First-principles data

Task: estimate the r2SCAN meta-GGA result for Mn<sub>2</sub>IrCo<sub>2</sub>PdGa<sub>2</sub> [#115] (at 8 gigapascals).
Answer: change in cell volume -4.026 %

Q: What does CHGNet 0.3.0+D3(BJ) (machine-learned potential) give for C<sub>8</sub>H<sub>5</sub>ClN<sub>4</sub> [#2] ((001)-plane biaxial strain: +1%)?
A: The E(ε) − E(0) is 0.822 meV/atom and the average in-plane stress (tensile positive) is 0.229 GPa.

Q: What does r2SCAN meta-GGA give for Y<sub>3</sub>NiIn<sub>5</sub> [#189]?
A: The ΔE<sub>f</sub> is -0.61 eV per atom.

Q: What does HSE06 hybrid DFT give for Hf<sub>2</sub>V<sub>2</sub>C<sub>3</sub>N [#166]?
A: The electronic density of states near the Fermi level (within about 0.2 eV) is 0.168 states/eV per atom, the G<sub>VRH</sub> is 206.1 GPa, the polycrystalline Young's modulus (Hill) is 498.6 GPa, the C<sub>11</sub> is 556.1 GPa, the C<sub>12</sub> is 158.5 GPa and the C<sub>13</sub> is 151.0 GPa.

Task: estimate the PBEsol0 result for InSbS<sub>3</sub> [#36].
Answer: calculated bandgap 1.89 eV

Q: What does PET-MAD-S 1.6 (machine-learned potential) give for SrTiH<sub>4</sub> [#166] (at 8 gigapascals)?
A: The min. optical phonon freq. at Γ (imag. as negative) is 152.7 cm^-1.

Task: estimate the HSE06 hybrid DFT result for Th<sub>4</sub>N<sub>2</sub>Bi<sub>2</sub>SO [#21].
Answer: calculated bandgap 0.67 eV

Task: estimate the DFT (PBEsol) result for Ge<sub>4</sub>RuP<sub>4</sub> [#1] (under uniaxial strain of -2.25% in the [100] direction).
Answer: calculated bandgap 0.96 eV

Q: What does r²SCAN+rVV10 give for TaNbPt<sub>4</sub> [#164]?
A: The electronic density of states near the Fermi level (within about 0.4 eV) is 1.018 states/eV per atom.

Task: estimate the WC result for MgCu<sub>2</sub>SnTe<sub>4</sub> [#121] (remark: without LO-TO splitting).
Answer: top zone-centre optical mode 280 cm^-1

Q: What does r2SCAN meta-GGA give for Fe<sub>3</sub>Pt<sub>2</sub>Ni [#12]?
A: The net magnetization is 1.75 μ_B/atom.

Q: What does r2SCAN meta-GGA give for MgPd2Zn [Pm-3m] (remark: doubtful: the k-mesh, or the interpolation on it, may be too coarse)?
A: The electronic density of states near the Fermi level (within about 0.4 eV) is 0.326 states/eV per atom.

Task: estimate the PET-OMat-S (machine-learned potential) result for Sc<sub>5</sub>AuAg<sub>4</sub> [#123].
Answer: bulk modulus 81 GPa

Q: What does HSE06 hybrid DFT give for TiCo2Sn [P4/mmm] (+1% biaxial strain in the (001) plane, other dimensions held) (remark: doubtful)?
A: The net magnetization is 0.51 μ_B/atom.
As measured, unstrained TiCo2Sn (L2_1 Heusler, Fm-3m) has a saturation moment per atom of 0.5 μB.

Q: What does rVV10 give for RhNi4 [I4/mmm] (+1% biaxial strain in the (001) plane)?
A: The V/N is 12.0 A^3/atom.

Q: What does AM05 give for YScAlN3 [Imm2]?
A: The calculated E<sub>g</sub> (direct) is 0.992 eV.

Q: What does HSE03 give for cubic SrSnO3 [Pm-3m] (+3% biaxial strain in the (111) plane, other dimensions held) (remark: doubtful)?
A: The orientationally averaged effective hole mass (harmonic average) is 1.163 m₀.

Task: estimate the HSE06 hybrid DFT result for Ni<sub>2</sub>SSe [#65] (remark: doubtful).
Answer: calculated bandgap 0.87 eV

Q: What does r2SCAN meta-GGA give for chalcopyrite silver aluminium selenide (remark: doubtful: it includes the strain energy of another functional's geometry)?
A: The ΔE<sub>f</sub> is -0.73 eV per atom.

Task: estimate the r2SCAN meta-GGA result for Hg<sub>2</sub>Ge<sub>2</sub>PAs<sub>3</sub> [#1] (C2 ordered phase, 50% dissimilar pairs).
Answer: lattice parameter a 5.906 Å, lattice parameter b 5.935 Å, lattice parameter c 6.984 Å, volumetric mass density 6.758 g/cm3 and mean NN distance 2.438 Å

Task: estimate the r2SCAN meta-GGA result for Ga<sub>5</sub>As<sub>4</sub>Sb [#166].
Answer: V/N 19.9 A^3/atom

Task: estimate the SCAN result for CaBi2SnO6 [R3].
Answer: CBM effective mass 0.99 m₀

Task: estimate the r²SCAN+rVV10 result for Cd<sub>3</sub>PbS<sub>2</sub>Te<sub>2</sub> [#160] (in the Cd<sub>3</sub>HgS<sub>2</sub>Te<sub>2</sub> lattice).
Answer: calculated bandgap 0.91 eV

Q: What does LAK give for calcium silicon nitride [#122]?
A: The ΔE<sub>f</sub> is -1.39 eV per atom.